Calculated properties

r²SCAN gives an In atom (bonded to 5 O; 3.78 Å from the defect) at an O vacancy holding one H (charge -1; as H on metal; the missing O was bonded to 1 In and 3 Zn; nearest metals Zn at 1.7 Å, Zn at 1.9 Å, Zn at 2.0 Å, In at 2.4 Å and Zn at 3.6 Å) in a-InGaZnO (In:Ga:Zn = 1:1:4) (remark: not checked against measurements; a learned potential made the glass; it may ionize in a larger cell; metals trap two of the electrons, and in HSE06 such forms are almost never as stable as charge +1; includes a lasting rearrangement of the glass; without the cell's charged background, about 0.2 eV higher per unit of positive charge; with the core hole its sign may differ) an In 1s BE shift (initial state only) vs. mean In BE of the defect-free film of 0.19 eV and an In 1s binding energy shift without final-state effects, relative to the same atom in the absence of the defect of 0.06 eV.
r²SCAN gives an In atom (bonded to 5 O; to 6 O without the defect; 2.69 Å from the defect) at interstitial H (charge -1; as H on metal; nearest metals In at 1.7 Å, In at 2.7 Å, In at 2.9 Å, In at 3.3 Å and In at 3.4 Å) in amorphous indium gallium oxide with an atomic In:Ga ratio of 2:1 (remark: not checked against measurements; a learned potential made the glass; usually not the lowest form at this charge; includes a lasting rearrangement of the glass; without the cell's charged background, about 0.2 eV higher per unit of positive charge; with the core hole its sign may differ) an In 1s BE shift (initial state only) vs. mean In BE of the defect-free film of 0.31 eV and an In 1s binding energy shift without final-state effects, relative to the same atom in the absence of the defect of -0.06 eV.
r²SCAN predicts that an In atom (neighbours O at 2.05, 2.22, 2.22, 2.23 and 2.60 Å; H at 1.88 Å; nearest metal In at 3.18 Å; 1.88 Å from the defect) at an O vacancy holding one H (charge +1; as H on metal; the missing O was bonded to 3 In and 1 Zn; nearest metals In at 2.1 Å, In at 2.2 Å, In at 2.5 Å, Zn at 2.7 Å and In at 3.6 Å) in amorphous indium zinc oxide with an atomic In:Zn ratio of 2:1 (remark: not checked against measurements; a learned potential made the glass; includes a lasting rearrangement of the glass; without the cell's charged background, about 0.2 eV higher per unit of positive charge; with the core hole its sign may differ) has an In 1s BE shift (initial state only) vs. mean In BE of the defect-free film of 0.37 eV and an In 1s binding energy shift without final-state effects, relative to the same atom in the absence of the defect of 0.28 eV.
r²SCAN predicts that an In atom (bonded to 5 O; 2.59 Å from the defect) at an O vacancy holding two H (charge 0; as two H on metals; the missing O was bonded to 2 In and 2 Ga; nearest metals Ga at 2.2 Å, In at 2.3 Å, In at 2.4 Å, Ga at 2.5 Å and In at 3.4 Å) in a-InGaZnO (In:Ga:Zn = 2:3:1) (remark: not checked against measurements; a learned potential made the glass; with the core hole its sign may differ) has an In 1s BE shift (initial state only) vs. mean In BE of the defect-free film of -0.45 eV and an In 1s binding energy shift without final-state effects, relative to the same atom in the absence of the defect of -0.12 eV.